Simulation summary

We ran r²SCAN on a substrate-free layer, 2.45 nm thick, parallel to the (0001) plane of ditantalum nitride (Ta₂N) (P-3m1, #164) (15 atomic layers, both faces Ta-terminated and cut 1.26 Å above the next N layer, 300 K, current along [1-100]) (remark: not checked against measurements) and found that its Sharvin conductance per unit width is 16.5 G₀/nm, its area-normalized ballistic conductance is 0.522 ×10¹⁵ S/m², its ballistic conductance per unit area relative to bulk is 0.740 and its conductivity normalised by its bulk value at the same constant τ is 0.598. When a substrate-free layer, 0.41 nm thick, parallel to the (112) plane of diplatinum silicide (Pt₂Si) (I4/mmm, #139) (2 atomic layers, 300 K, current along [11-1]) is calculated with PBEsol on rescaled r2SCAN geometries (remark: not checked against measurements), the Sharvin conductance per unit width is 5.93 G₀/nm, the area-normalized ballistic conductance is 1.13 ×10¹⁵ S/m², the ballistic conductance per unit area relative to bulk is 1.39 and the conductivity normalised by its bulk value at the same constant τ is 0.989. We ran PBEsol on rescaled r2SCAN geometries on a substrate-free layer, 1.28 nm thick, parallel to the (100) plane of nickel monosilicide (NiSi) (Pnma, #62) (20 atomic layers, both faces Si-terminated and cut 0.87 Å above the next Ni layer, with 5.4 N atoms/nm² adsorbed in an ordered layer on the top face, 300 K, current along [010]) (remark: not checked against measurements; partly reconstructed from the ideal cut; functionals differ widely on its moments) and found that its Sharvin conductance per unit width is 8.79 G₀/nm, its area-normalized ballistic conductance is 0.534 ×10¹⁵ S/m², its ballistic conductance per unit area relative to bulk is 0.925, its conductivity normalised by its bulk value at the same constant τ is 0.487 and its ballistic conductance normalised by that of the bare film for the same transport direction is 1.01. When a substrate-free layer, 2.94 nm thick, parallel to the (110) plane of molybdenum disilicide (MoSi₂) (I4/mmm, #139) (13 atomic layers, with 5.6 N atoms/nm² adsorbed in an ordered layer on the top face, 300 K, current along [1-10]) is calculated with PBEsol on rescaled r2SCAN geometries (remark: not checked against measurements), the ballistic electrical conductance per unit width with a rigid -0.2 eV shift of the Fermi level is 5.86 G₀/nm, the ballistic electrical conductance per unit width with a rigid -0.1 eV shift of the Fermi level is 4.96 G₀/nm, the ballistic electrical conductance per unit width with a rigid +0.1 eV shift of the Fermi level is 8.17 G₀/nm and the ballistic electrical conductance per unit width with a rigid +0.2 eV shift of the Fermi level is 8.45 G₀/nm. We ran PBEsol on rescaled r2SCAN geometries on a substrate-free layer, 0.78 nm thick, parallel to the (111) plane of OsAl (Pm-3m, #221) (9 atomic layers, both faces Al-terminated, 300 K, current along [10-1]) (remark: not checked against measurements) and found that its ballistic electrical conductance per unit width with a rigid -0.2 eV shift of the Fermi level is 8.59 G₀/nm, its ballistic electrical conductance per unit width with a rigid -0.1 eV shift of the Fermi level is 7.02 G₀/nm, its ballistic electrical conductance per unit width with a rigid +0.1 eV shift of the Fermi level is 8.21 G₀/nm and its ballistic electrical conductance per unit width with a rigid +0.2 eV shift of the Fermi level is 7.60 G₀/nm. When a substrate-free layer, 0.66 nm thick, parallel to the (101) plane of Ru₂Al₃ (I4/mmm, #139) (11 atomic layers, both faces Al-terminated and cut 0.58 Å above the next Al layer, 300 K, current along [1-1-1]) is calculated with r²SCAN (remark: not checked against measurements), the Sharvin conductance per unit width is 3.28 G₀/nm, the area-normalized ballistic conductance is 0.384 ×10¹⁵ S/m², the ballistic conductance per unit area relative to bulk is 1.17 and the conductivity normalised by its bulk value at the same constant τ is 1.10. We ran RPBE on rescaled r2SCAN geometries on a substrate-free layer, 0.23 nm thick, parallel to the (100) plane of hafnium nitride (HfN) (Fm-3m, #225) (1 atomic layer, 300 K, current along [001]) (remark: not checked against measurements; functionals differ widely on its moments) and found that its ballistic electrical conductance per unit width with a rigid -0.2 eV shift of the Fermi level is 2.55 G₀/nm, its ballistic electrical conductance per unit width with a rigid -0.1 eV shift of the Fermi level is 2.90 G₀/nm, its ballistic electrical conductance per unit width with a rigid +0.1 eV shift of the Fermi level is 3.23 G₀/nm and its ballistic electrical conductance per unit width with a rigid +0.2 eV shift of the Fermi level is 3.44 G₀/nm. We ran PBEsol on rescaled r2SCAN geometries on a substrate-free layer, 1.91 nm thick, parallel to the (110) plane of ScAl (Pm-3m, #221) (8 atomic layers, 300 K, current along [001]) (remark: not checked against measurements) and found that its ballistic electrical conductance per unit width with a rigid -0.2 eV shift of the Fermi level is 8.53 G₀/nm, its ballistic electrical conductance per unit width with a rigid -0.1 eV shift of the Fermi level is 9.09 G₀/nm, its ballistic electrical conductance per unit width with a rigid +0.1 eV shift of the Fermi level is 9.82 G₀/nm and its ballistic electrical conductance per unit width with a rigid +0.2 eV shift of the Fermi level is 10.2 G₀/nm. When a substrate-free layer, 1.16 nm thick, parallel to the (0001) plane of titanium (Ti) (P6₃/mmc, #194) (5 atomic layers, 300 K, current along [11-20]) is calculated with r²SCAN (remark: not checked against measurements; magnetic here, unlike the bulk, perhaps spuriously; functionals differ widely on its moments), the Sharvin conductance per unit width is 7.61 G₀/nm, the area-normalized ballistic conductance is 0.509 ×10¹⁵ S/m², the ballistic conductance per unit area relative to bulk is 0.831, the conductivity normalised by its bulk value at the same constant τ is 0.739 and the proportion of the ballistic conductance G_bal in the spin channel with the higher transmission is 50 %. We ran PBEsol + non-self-consistent spin-orbit coupling on rescaled r2SCAN geometries on a free-standing 1.19 nm thick (001) film of Mo2N (I41/amd) (18 atomic layers, 300 K, current along the less conductive in-plane <100> axis) (remark: not checked against measurements) and found that its Sharvin conductance per unit width is 6.33 G₀/nm, its area-normalized ballistic conductance is 0.415 ×10¹⁵ S/m², its ballistic conductance per unit area relative to bulk is 0.441 and its conductivity normalised by its bulk value at the same constant τ is 0.264. When a free-standing 1.13 nm thick (11-20) film of MoP (P-6m2) (7 atomic layers, with 5.6 H atoms/nm² adsorbed in an ordered layer on the top face, 300 K, current along [0001]) is calculated with r²SCAN (remark: not checked against measurements; magnetic here, unlike the bulk, perhaps spuriously; functionals differ widely on its moments), the ballistic electrical conductance per unit width with a rigid -0.2 eV shift of the Fermi level is 7.17 G₀/nm, the ballistic electrical conductance per unit width with a rigid -0.1 eV shift of the Fermi level is 6.74 G₀/nm, the ballistic electrical conductance per unit width with a rigid +0.1 eV shift of the Fermi level is 6.62 G₀/nm and the ballistic electrical conductance per unit width with a rigid +0.2 eV shift of the Fermi level is 7.44 G₀/nm. We ran r²SCAN on a free-standing 2.29 nm thick (110) film of OsSi (Pm-3m) (11 atomic layers, 300 K, current along [001]) (remark: not checked against measurements) and found that its Sharvin conductance per unit width is 16.2 G₀/nm, its area-normalized ballistic conductance is 0.549 ×10¹⁵ S/m², its ballistic conductance per unit area relative to bulk is 1.27 and its conductivity normalised by its bulk value at the same constant τ is 0.895. We ran RPBE on rescaled r2SCAN geometries on a free-standing 0.19 nm thick (0001) film of Pd2Si (P-62m) (1 atomic layer, both faces Pd/Si-terminated and cut 1.75 Å above the next Pd/Si layer, 300 K, current along [11-20]) (remark: not checked against measurements) and found that its Sharvin conductance per unit width is 3.28 G₀/nm, its area-normalized ballistic conductance is 1.29 ×10¹⁵ S/m², its ballistic conductance per unit area relative to bulk is 3.59 and its conductivity normalised by its bulk value at the same constant τ is 4.07. When a substrate-free layer, 1.14 nm thick, parallel to the (110) plane of tungsten disilicide (WSi₂) (I4/mmm, #139) (5 atomic layers, with 5.6 Cl atoms/nm² adsorbed in an ordered layer on the top face, 300 K, current along [1-1-1]) is calculated with r²SCAN (remark: not checked against measurements), the ballistic electrical conductance per unit width with a rigid -0.2 eV shift of the Fermi level is 5.72 G₀/nm, the ballistic electrical conductance per unit width with a rigid -0.1 eV shift of the Fermi level is 6.41 G₀/nm, the ballistic electrical conductance per unit width with a rigid +0.1 eV shift of the Fermi level is 5.60 G₀/nm and the ballistic electrical conductance per unit width with a rigid +0.2 eV shift of the Fermi level is 4.98 G₀/nm. We ran r²SCAN on a substrate-free layer, 0.87 nm thick, parallel to the (111) plane of titanium disilicide (TiSi₂) (Fddd, #70) (with a the shortest axis and c the longest, 14 atomic layers, both faces Si-terminated and cut 0.28 Å above the next Si layer, with 4.4 N atoms/nm² adsorbed in an ordered layer on the top face, 300 K, current along [10-1]) (remark: not checked against measurements) and found that its ballistic electrical conductance per unit width with a rigid -0.2 eV shift of the Fermi level is 4.44 G₀/nm, its ballistic electrical conductance per unit width with a rigid -0.1 eV shift of the Fermi level is 4.16 G₀/nm, its ballistic electrical conductance per unit width with a rigid +0.1 eV shift of the Fermi level is 3.73 G₀/nm and its ballistic electrical conductance per unit width with a rigid +0.2 eV shift of the Fermi level is 3.93 G₀/nm. We ran RPBE on rescaled r2SCAN geometries on a substrate-free layer, 1.13 nm thick, parallel to the (10-10) plane of vanadium disilicide (VSi₂) (P6₂22, #180) (17 atomic layers, both faces Si-terminated and cut 0.64 Å above the next Si layer, 300 K, current along [0001]) (remark: not checked against measurements; functionals differ widely on its moments) and found that its ballistic electrical conductance per unit width with a rigid -0.2 eV shift of the Fermi level is 4.16 G₀/nm, its ballistic electrical conductance per unit width with a rigid -0.1 eV shift of the Fermi level is 4.33 G₀/nm, its ballistic electrical conductance per unit width with a rigid +0.1 eV shift of the Fermi level is 4.04 G₀/nm and its ballistic electrical conductance per unit width with a rigid +0.2 eV shift of the Fermi level is 4.36 G₀/nm. We ran PBEsol + non-self-consistent spin-orbit coupling on rescaled r2SCAN geometries on a free-standing 1.91 nm thick (111) film of TaN (Fm-3m) (15 atomic layers, both faces Ta-terminated, 300 K, current along [1-21]) (remark: not checked against measurements) and found that its ballistic electrical conductance per unit width with a rigid -0.2 eV shift of the Fermi level is 19.7 G₀/nm, its ballistic electrical conductance per unit width with a rigid -0.1 eV shift of the Fermi level is 20.6 G₀/nm, its ballistic electrical conductance per unit width with a rigid +0.1 eV shift of the Fermi level is 22.7 G₀/nm and its ballistic electrical conductance per unit width with a rigid +0.2 eV shift of the Fermi level is 22.5 G₀/nm. We ran RPBE on rescaled r2SCAN geometries on a substrate-free layer, 0.48 nm thick, parallel to the (110) plane of zirconium disilicide (ZrSi₂) (Cmcm, #63) (8 atomic layers, both faces Si-terminated and cut 0.37 Å above the next Si layer, 300 K, current along [1-10]) (remark: not checked against measurements; partly reconstructed from the ideal cut) and found that its ballistic electrical conductance per unit width with a rigid -0.2 eV shift of the Fermi level is 1.73 G₀/nm, its ballistic electrical conductance per unit width with a rigid -0.1 eV shift of the Fermi level is 1.81 G₀/nm, its ballistic electrical conductance per unit width with a rigid +0.1 eV shift of the Fermi level is 2.01 G₀/nm and its ballistic electrical conductance per unit width with a rigid +0.2 eV shift of the Fermi level is 2.31 G₀/nm. When a substrate-free layer, 1.21 nm thick, parallel to the (100) plane of nickel (Ni) (Fm-3m, #225) (7 atomic layers, 300 K, current along [011]) is calculated with RPBE on rescaled PBEsol geometries (remark: not checked against measurements), the Sharvin conductance per unit width is 24.4 G₀/nm, the area-normalized ballistic conductance is 1.52 ×10¹⁵ S/m², the ballistic conductance per unit area relative to bulk is 0.874, the conductivity normalised by its bulk value at the same constant τ is 0.853 and the relative contribution of the majority spin channel to the total ballistic conductance is 34 %. We ran PBEsol + non-self-consistent spin-orbit coupling on a substrate-free layer, 0.68 nm thick, parallel to the (111) plane of platinum (Pt) (Fm-3m, #225) (3 atomic layers, with 7.5 Cl atoms/nm² adsorbed in an ordered layer on the top face, 300 K, current along [1-21]) (remark: not checked against measurements; the adsorbed atoms are so close that they probably repel and overlap) and found that its ballistic electrical conductance per unit width with a rigid -0.2 eV shift of the Fermi level is 12.1 G₀/nm, its ballistic electrical conductance per unit width with a rigid -0.1 eV shift of the Fermi level is 12.4 G₀/nm, its ballistic electrical conductance per unit width with a rigid +0.1 eV shift of the Fermi level is 11.6 G₀/nm and its ballistic electrical conductance per unit width with a rigid +0.2 eV shift of the Fermi level is 10.8 G₀/nm. We ran PBEsol on rescaled r2SCAN geometries on a substrate-free layer, 1.19 nm thick, parallel to the (111) plane of gold (Au) (Fm-3m, #225) (5 atomic layers, with 6.8 N atoms/nm² adsorbed in an ordered layer on the top face, 300 K, current along [1-21]) (remark: not checked against measurements) and found that its ballistic electrical conductance per unit width with a rigid -0.2 eV shift of the Fermi level is 9.82 G₀/nm, its ballistic electrical conductance per unit width with a rigid -0.1 eV shift of the Fermi level is 9.96 G₀/nm, its ballistic electrical conductance per unit width with a rigid +0.1 eV shift of the Fermi level is 8.81 G₀/nm and its ballistic electrical conductance per unit width with a rigid +0.2 eV shift of the Fermi level is 7.91 G₀/nm. When a substrate-free layer, 3.1 nm thick, parallel to the (0001) plane of Al₃Ir (P6₃/mmc, #194) (24 atomic layers, both faces Al-terminated and cut 1.32 Å above the next Al/Ir layer, 300 K, current along [1-100]) is calculated with PBEsol on rescaled r2SCAN geometries (remark: not checked against measurements), the ballistic electrical conductance per unit width with a rigid -0.2 eV shift of the Fermi level is 12.5 G₀/nm, the ballistic electrical conductance per unit width with a rigid -0.1 eV shift of the Fermi level is 12.5 G₀/nm, the ballistic electrical conductance per unit width with a rigid +0.1 eV shift of the Fermi level is 12.2 G₀/nm and the ballistic electrical conductance per unit width with a rigid +0.2 eV shift of the Fermi level is 12.6 G₀/nm. We ran PBEsol + non-self-consistent spin-orbit coupling on rescaled r2SCAN geometries on a substrate-free layer, 0.78 nm thick, parallel to the (10-11) plane of niobium disilicide (NbSi₂) (P6₂22, #180) (20 atomic layers, both faces Si-terminated and cut 0.67 Å above the next Si layer, 300 K, current along [11-2-3]) (remark: not checked against measurements; partly reconstructed from the ideal cut) and found that its Sharvin conductance per unit width is 1.84 G₀/nm, its area-normalized ballistic conductance is 0.183 ×10¹⁵ S/m², its ballistic conductance per unit area relative to bulk is 0.485 and its conductivity normalised by its bulk value at the same constant τ is 0.212. When a substrate-free layer, 0.64 nm thick, parallel to the (110) plane of triniobium aluminide (Nb₃Al) (Pm-3n, #223) (7 atomic layers, both faces Nb-terminated and cut 0.92 Å above the next Al layer, 300 K, current along [1-10]) is calculated with RPBE on rescaled r2SCAN geometries (remark: not checked against measurements), the ballistic electrical conductance per unit width with a rigid -0.2 eV shift of the Fermi level is 5.70 G₀/nm, the ballistic electrical conductance per unit width with a rigid -0.1 eV shift of the Fermi level is 4.81 G₀/nm, the ballistic electrical conductance per unit width with a rigid +0.1 eV shift of the Fermi level is 3.19 G₀/nm and the ballistic electrical conductance per unit width with a rigid +0.2 eV shift of the Fermi level is 3.74 G₀/nm. When a substrate-free layer, 0.47 nm thick, parallel to the (110) plane of tantalum carbide (TaC) (Fm-3m, #225) (3 atomic layers, 300 K, current along [001]) is calculated with RPBE on rescaled r2SCAN geometries (remark: not checked against measurements), the ballistic electrical conductance per unit width with a rigid -0.2 eV shift of the Fermi level is 4.13 G₀/nm, the ballistic electrical conductance per unit width with a rigid -0.1 eV shift of the Fermi level is 3.74 G₀/nm, the ballistic electrical conductance per unit width with a rigid +0.1 eV shift of the Fermi level is 3.54 G₀/nm and the ballistic electrical conductance per unit width with a rigid +0.2 eV shift of the Fermi level is 3.53 G₀/nm. We ran r²SCAN on a substrate-free layer, 0.5 nm thick, parallel to the (100) plane of Al₂Sc (Fd-3m, #227) (5 atomic layers, both faces Al-terminated, 300 K, current along the more conductive in-plane <110> axis) (remark: not checked against measurements) and found that its Sharvin conductance per unit width is 3.24 G₀/nm, its area-normalized ballistic conductance is 0.498 ×10¹⁵ S/m², its ballistic conductance per unit area relative to bulk is 0.916 and its conductivity normalised by its bulk value at the same constant τ is 1.48. We ran RPBE on rescaled r2SCAN geometries on a substrate-free layer, 1.2 nm thick, parallel to the (10-10) plane of tantalum disilicide (TaSi₂) (P6₂22, #180) (17 atomic layers, both faces Si-terminated and cut 0.66 Å above the next Si layer, 300 K, current along [0001]) (remark: not checked against measurements) and found that its Sharvin conductance per unit width is 6.03 G₀/nm, its area-normalized ballistic conductance is 0.387 ×10¹⁵ S/m², its ballistic conductance per unit area relative to bulk is 1.16 and its conductivity normalised by its bulk value at the same constant τ is 0.407. We ran PBEsol on rescaled r2SCAN geometries on a substrate-free layer, 0.85 nm thick, parallel to the (110) plane of purple plague (AuAl₂) (Fm-3m, #225) (4 atomic layers, 300 K, current along [001]) (remark: not checked against measurements) and found that its ballistic electrical conductance per unit width with a rigid -0.2 eV shift of the Fermi level is 8.49 G₀/nm, its ballistic electrical conductance per unit width with a rigid -0.1 eV shift of the Fermi level is 8.05 G₀/nm, its ballistic electrical conductance per unit width with a rigid +0.1 eV shift of the Fermi level is 8.21 G₀/nm and its ballistic electrical conductance per unit width with a rigid +0.2 eV shift of the Fermi level is 7.71 G₀/nm. We ran RPBE on rescaled r2SCAN geometries on a substrate-free layer, 0.42 nm thick, parallel to the (110) plane of zirconium trialuminide (Al₃Zr) (I4/mmm, #139) (D023 structure, 3 atomic layers, both faces Al-terminated, 300 K, current along [1-10]) (remark: not checked against measurements; partly reconstructed from the ideal cut) and found that its ballistic electrical conductance per unit width with a rigid -0.2 eV shift of the Fermi level is 3.94 G₀/nm, its ballistic electrical conductance per unit width with a rigid -0.1 eV shift of the Fermi level is 3.57 G₀/nm, its ballistic electrical conductance per unit width with a rigid +0.1 eV shift of the Fermi level is 2.54 G₀/nm and its ballistic electrical conductance per unit width with a rigid +0.2 eV shift of the Fermi level is 2.71 G₀/nm. We ran PBEsol on rescaled r2SCAN geometries on a free-standing 1.66 nm thick (101) film of IrSi (Pnma) (24 atomic layers, both faces Ir-terminated and cut 0.21 Å above the next Si layer, 300 K, current along [10-1]) (remark: not checked against measurements; functionals differ widely on its moments) and found that its ballistic electrical conductance per unit width with a rigid -0.2 eV shift of the Fermi level is 7.11 G₀/nm, its ballistic electrical conductance per unit width with a rigid -0.1 eV shift of the Fermi level is 6.08 G₀/nm, its ballistic electrical conductance per unit width with a rigid +0.1 eV shift of the Fermi level is 4.60 G₀/nm and its ballistic electrical conductance per unit width with a rigid +0.2 eV shift of the Fermi level is 4.52 G₀/nm. When a substrate-free layer, 0.73 nm thick, parallel to the (110) plane of ditantalum silicide (Ta₂Si) (I4/mcm, #140) (7 atomic layers, both faces Ta-terminated and cut 0.75 Å above the next Si layer, 300 K, current along [001]) is calculated with RPBE on rescaled r2SCAN geometries (remark: not checked against measurements), the Sharvin conductance per unit width is 5.72 G₀/nm, the area-normalized ballistic conductance is 0.604 ×10¹⁵ S/m², the ballistic conductance per unit area relative to bulk is 1.22 and the conductivity normalised by its bulk value at the same constant τ is 1.18. When a substrate-free layer, 0.59 nm thick, parallel to the (001) plane of tantalum arsenide (TaAs) (I4₁md, #109) (4 atomic layers, unlike faces with the top one Ta-terminated, with 8.4 O atoms/nm² adsorbed in an ordered layer on the top face, 300 K, current along the more conductive in-plane <100> axis) is calculated with PBEsol + non-self-consistent spin-orbit coupling on rescaled r2SCAN geometries (remark: not checked against measurements), the Sharvin conductance per unit width is 4.28 G₀/nm, the area-normalized ballistic conductance is 0.570 ×10¹⁵ S/m², the ballistic conductance per unit area relative to bulk is 17.3 and the conductivity normalised by its bulk value at the same constant τ is 24.2.